Calculated properties

amorphous In-Ga-Zn oxide (In:Ga:Zn = 2:1:1), In atom (bonded to 6 O; 3.62 Å from the defect) at interstitial H (charge +1; as a hydroxyl; nearest metals In at 2.6 Å, In at 2.8 Å, In at 2.8 Å, In at 3.0 Å and Ga at 3.1 Å) by LAK on r²SCAN geometries (remark: such values missed their lab check, which had only other elements; a learned potential made the glass) -> C_Q (e²qQ/h) of ¹¹⁵In 87 MHz
low-density a-InGaZnO4 (ρ = 5.53 g/cm³), In atom (bonded to 5 O; 3.79 Å from the defect) at an O vacancy holding two H (charge 0; as two H on metals; the missing O was bonded to 1 Ga and 2 Zn; nearest metals Zn at 1.7 Å, Ga at 2.2 Å, Zn at 2.6 Å, Zn at 3.3 Å and Ga at 3.7 Å) by HSE06 on r²SCAN geometries (remark: such values missed their lab check, which had only other elements; a learned potential made the glass; includes a lasting rearrangement of the glass) -> C_Q (e²qQ/h) of ¹¹⁵In -197 MHz
amorphous InZnO_x (In/Zn = 1/2), In atom (bonded to 6 O; 2.78 Å from the defect) at interstitial H (charge -1; as a hydroxyl; nearest metals Zn at 2.4 Å, In at 2.4 Å, In at 2.8 Å, Zn at 3.0 Å and In at 3.0 Å) by r2SCAN (remark: such values missed their lab check, which had only other elements; a learned potential made the glass; it may ionize in a larger cell; metals trap two of the electrons, and in HSE06 such forms are almost never as stable as charge +1) -> C_Q (e²qQ/h) of ¹¹⁵In -147 MHz, EFG asymmetry parameter η 0.47
amorphous 3:1:1 indium-gallium-zinc oxide, In atom (bonded to 5 O; 2.87 Å from the defect) at an O vacancy holding one H (charge +1; as H on metal; the missing O was bonded to 3 In and 1 Ga; nearest metals Ga at 2.0 Å, In at 2.3 Å, In at 2.4 Å, In at 2.5 Å and In at 2.9 Å) by HSE06 on r²SCAN geometries (remark: such values missed their lab check, which had only other elements; a learned potential made the glass) -> C_Q (e²qQ/h) of ¹¹⁵In 199 MHz
amorphous 1:3:6 indium-gallium-zinc oxide, In atom (bonded to 4 O and 1 H; to 5 O without the defect; 1.83 Å from the defect) at an O vacancy holding two H (charge 0; as two H on metals; the missing O was bonded to 1 In, 1 Ga and 1 Zn; nearest metals Ga at 2.2 Å, Zn at 2.2 Å, In at 2.3 Å, Zn at 3.3 Å and Zn at 3.5 Å) by LAK on r²SCAN geometries (remark: such values missed their lab check, which had only other elements; a learned potential made the glass) -> C_Q (e²qQ/h) of ¹¹⁵In 223 MHz
amorphous InZnO_x (In/Zn = 5/1), In atom (bonded to 5 O at 2.04 to 2.27 Å), undefected host, quenched structure no. 1 by r²SCAN with semicore states (remark: such values missed their lab check, which had only other elements; a learned potential made the glass) -> C_Q (e²qQ/h) of ¹¹⁵In 304 MHz
amorphous InZnO_x (In/Zn = 1/1), In atom (bonded to 6 O at 2.08 to 2.41 Å), undefected host, quenched structure no. 4 by HSE06 on r²SCAN geometries (remark: such values missed their lab check, which had only other elements; a learned potential made the glass) -> C_Q (e²qQ/h) of ¹¹⁵In 254 MHz
amorphous In-Ga-Zn oxide (In:Ga:Zn = 2:1:2), In atom (bonded to 5 O; 2.93 Å from the defect) at an O vacancy (charge 0; the missing O was bonded to 1 In, 1 Ga and 2 Zn; nearest metals Zn at 1.6 Å, Ga at 1.8 Å, Zn at 1.8 Å, In at 2.9 Å and Zn at 3.4 Å) by HSE06 on r²SCAN geometries (remark: such values missed their lab check, which had only other elements; a learned potential made the glass) -> C_Q (e²qQ/h) of ¹¹⁵In 280 MHz